DFT results

Calculations on the gas-phase dissociative ionization e⁻ + RuCpCl(CO) → RuCp(CO) + Cl⁺ + 2 e⁻ with B2GP-PLYP-D3(BJ)//ωB97X-D3(BJ) (remark: not checked against measurements) yield a minimum energy thermochemically required for the reaction at 0 K of 17.05 eV. With HSE06 on r2SCAN geometries, we obtain for a Ga atom (with a share of the trapped electrons; neighbours O at 1.88, 1.90 and 1.91 Å; nearest metal Zn at 2.68 Å; 1.43 Å from the defect) at an O vacancy (charge 0; the missing O was bonded to 1 Ga and 3 Zn; nearest metals Ga at 1.4 Å, Zn at 1.7 Å, Zn at 2.0 Å, Zn at 2.2 Å and In at 2.9 Å) in amorphous 1:1:2 indium-gallium-zinc oxide (remark: such values missed their lab check; a learned potential made the glass) a NQCC C_Q for Ga-71 of 11.6 MHz and a quadrupolar asymmetry parameter η_Q of 0.17. With DD-PBE0 on HSE06 geometries, we obtain for Al on Hf's site next to N on O's site in monoclinic HfO2 (P21/c) (charge +1, spin 1/2, on the O site with 3 Hf at a mean 2.08 Å, about C1 symmetry, nucleus: O with 1 Al at 1.87 Å and 2 Hf at 2.07 to 2.10 Å, 2.47 Å from the atom with the most spin) (remark: this charge is never the stable one) a ¹⁷O isotropic hyperfine coupling constant of -19.9 MHz, an anisotropic part b of the ¹⁷O hyperfine interaction (A∥ = a_iso + 2b) of -5.27 MHz, an eQV_zz/h at the ¹⁷O nucleus of -1.69 MHz and a spin density integrated over the atom's Voronoi cell of 0.032 electrons. Calculations on magnesium incorporated on the zinc sublattice neighboring interstitial hydrogen in indium gallium zinc oxide (P2/m, No. 10) (Ga and Zn ordered in rows, charge +1, C1 symmetry, local vibrational mode: the 3rd highest of 3, a bend or wag of H across its bond to O) with DFT-r2SCAN (remark: may lie within the host's longitudinal optical band) yield a fraction of the mode's kinetic energy localized on the defect's H atom of 0.65, a fractional contribution to the kinetic energy of the mode from one oxygen atom located 0.97 Å from the defect hydrogen of 0.04, a squared amplitude of the normalized mass-weighted eigenvector on an O atom close to the defect of 0.03 and a squared amplitude of the normalized mass-weighted eigenvector on a Mg atom close to the defect of 0.03. Calculations on interstitial C in diamond cubic Si (Fd-3m) (neutral, 1e20 defects/cm³) with PBEsol (partly with r2SCAN force constants) + T-matrix and Boltzmann transport (remark: the same calculation in r2SCAN missed its lab check; rough, as its electronic state depends on the k-points; rough, as it relaxed to another structure than r2SCAN's; that move may be an artifact of one k-point; rough, as its distortion may be an artifact of one k-point) yield a lattice thermal conductivity at 300 K with a boundary scattering length of 20 nm of 11.1 W/(m·K), a lattice thermal conductivity at 300 K with a boundary scattering length of 100 nm of 19.0 W/(m·K) and a lattice thermal conductivity at 300 K with a boundary scattering length of 1000 nm of 26.2 W/(m·K). Calculations on the reaction Hf(acac)2* + Hacac(g) → Hf(acac)3* + H* (on O) at a top Hf atom (originally bonded to 6 O) on bare m-HfO2(-111) surface (simulation cell with a 1.31 nm² cross-section parallel to the surface) with r2SCAN+rVV10 (remark: not checked against measurements; a state may be metastable; crowded by its periodic images; the last uptake includes an O atom's return to its site) yield a reaction energy of the ligand uptake step of -0.32 eV. Calculations on the gas-phase ion-pair formation e⁻ + BMe(PH3) → B(PH3)⁺ + CH3⁻ + e⁻ with PBE0-D3(BJ)//ωB97X-D3(BJ) (remark: not checked against measurements; a ground state's spin is unsure) yield a minimum energy thermochemically required for the reaction at 0 K of 10.98 eV. Calculations on the reaction Sc* + 3 F* + CO(g) → Sc vacancy + ScF3(CO)(g) at a top Sc atom (originally bonded to 5 F) on fivefold site of ScF3(100) (simulation cell with a 1.62 nm² cross-section parallel to the surface) with r2SCAN+rVV10 (remark: not checked against measurements; the vacancy's form may be peculiar to r2SCAN+rVV10) yield a ΔE_rxn per atom removed (overall reaction) of 4.79 eV. Calculations on a vacant nitrogen site neighboring interstitial hydrogen in sinoite (disilicon dinitride oxide) (charge +1, spin 1/2, about C1 symmetry, nucleus: O with 2 Si at 1.59 to 1.64 Å, 4.62 Å from the atom with the most spin) with DFT-HSE06 (remark: this charge is never the stable one) yield a p-projected spin magnetization within the atom's PAW sphere of 0.026 electrons. With transition-state theory on r2SCAN+rVV10, we obtain for (cyclopentadienyl)tris(dimethylamido)hafnium adsorbed on a full inhibitor layer of butylamine (bound by BuNH2 → C4H11N*; 1.7 per nm²) on amorphous Si3N4 surface with 4.3 NH2 nm⁻² and 4.3 NH nm⁻² (surface cell area 1.16 nm², p = 10 Pa) (remark: not checked against measurements; one patch of a glass that a learned potential made; the slab has a lower form; with estimated vibrations) a common logarithm of the fraction of sites occupied by the intact molecule at equilibrium at 250 °C, disregarding reactions of -5.9. With r2SCAN + dilute-defect thermodynamics, we obtain for the copper self-interstitial in Cu3Al (Pmmn, No. 59) (open-site interstitial, not a dumbbell, lowest such configuration found, a < b) (remark: not checked against measurements) an E_f^eff (300 °C, stoichiometric) of 3.24 eV, an apparent defect formation energy at 300 °C, 0.2 at.% excess Al of 3.33 eV and an apparent defect formation energy at 300 °C, 0.2 at.% excess Cu of 3.16 eV. Calculations on an unsupported 6-cation-layer ZrO2 (110) slab cleaved from the tetragonal P42/nmc phase (indexed in a 3.6 × 3.6 × 5.2 Å basis, double-sided NH3 adsorption, 1 per side per 26 Å² cell) with one-shot HSE06 on r2SCAN+rVV10 orbitals and geometries (remark: not checked against measurements; it may have no barrier to the lower form; sensitive to the arrangement of H; only metastable; the k-mesh can miss a band edge) yield an ionization energy of the surface with the higher vacuum level of 6.95 eV, a depth of the valence band maximum below the lower of the two surface vacuum levels of 6.90 eV, an electron affinity E_ea of the termination with the higher vacuum energy of 1.61 eV, an electron affinity of the surface with the lower vacuum level of 1.57 eV and a calculated band-gap energy (counting any surface states) of 5.34 eV. Calculations on oxygen vacancy near the a-HfO2/a-InGaZn4O7 interface (2.9 Å from interface 2 in a-InGaZn4O7, coordinated by 1 Ga and 3 Zn) with TASK (remark: one site in one model; a metastable level in HSE06; the glass itself may hold the carrier; the same calculation in HSE06 missed its lab check) yield a +1/0 trap level above the valence band edge of amorphous InGaZn4O7 of 2.11 eV. Calculations on a C atom (in C2H5S; bonded to 2 H, C and S) of reacted EtSH (split into C2H5S (on Ga) and H (on O)) on clean β-Ga2O3(010) slab (coverage 0.73 × 10¹⁴ cm⁻²) with r2SCAN ΔSCF on r2SCAN+rVV10 geometries (remark: its lab check passed, but had no case like this; the surface is metastable, as it has a lower form; other products may be lower) yield a C 1s core-electron binding energy (CEBE) from the adsorbate-free substrate's vacuum level on a scale anchored to one measured line of 290.97 eV. Calculations on the reaction cyclo[C(CHC)CHCHCHCH]* + O* → cyclo[C(CC)CHCHCHCH]* + OH* on Mo(110) with r2SCAN+rVV10//rev-vdW-DF2 (remark: the same calculation in rev-vdW-DF2 missed its lab check) yield a reaction barrier referenced to the separately adsorbed reactants of 1.97 eV. Calculations on the reaction P=O + HF → P(F)-OH of one molecule with one P=O bond in borophosphosilicate glass with three B and two P to 14 Si (modelled as Si28B6P4O75) (at one 1.45 Å bond picked for a low transition state, with the attacked P bonded to 4 O, and the double bond's O to 1 P) with r2SCAN+rVV10 (remark: the glass is a bond-switching model; other bonds change too; the highest of 2 saddles; rough, as the saddle's unstable mode wasn't resolved; a higher saddle may lie on the way) yield a zero-point vibrational energy (ZPVE) correction to the saddle-point energy relative to the free molecule and the gas-free glass of 0.11 eV.